{"formula": "diamond cubic Si", "sg": "Fd-3m", "case": "Ni on Si's site, net spin 1 μB at charge -1 and 2 μB at charge -2", "xc": "HSE06 hybrid DFT", "remark": "the spin is unsure", "mass-weighted displacement ΔQ between the charge states (-1/-2) [amu^½ Å]": 1.66, "largest displacement of an atom between the charge states (-1/-2) [Å]": 0.10}
{"formula": "NO(ad) → N(ad) + O(ad) on PtSi(011) (Si termination, b < a < c)", "xc": "RPBE//rev-vdW-DF2", "remark": "not checked against measurements; the surface itself rearranges", "reaction energy (each species adsorbed separately) [eV]": -1.65}
{"formula": "amorphous Si3N4 film surface with NH2 and NH site densities of 4.3 and 4.3 nm⁻², respectively", "case": "bis(cyclopentadienyl)dimethylhafnium adsorbed, 1.16 nm² cell", "xc": "rev-vdW-DF2//r2SCAN+rVV10", "remark": "not checked against measurements; one patch of a glass that a learned potential made; the slab has a lower form", "molecular adsorption energy (negative if bound) [eV]": -0.73}
{"formula": "a-InGaO (In:Ga = 2:1)", "case": "In atom (bonded to 6 O; 3.96 Å from the defect) at an O vacancy holding one H (charge +1; as H on metal; the missing O was bonded to 2 In and 1 Ga; nearest metals Ga at 1.9 Å, In at 2.0 Å, In at 2.1 Å, Ga at 3.4 Å and In at 3.6 Å)", "xc": "r2SCAN meta-GGA", "remark": "such values missed their lab check, which had only other elements; a learned potential made the glass", "quadrupole coupling C_Q of ¹¹⁵In [MHz]": -237, "field-gradient asymmetry η": 0.69}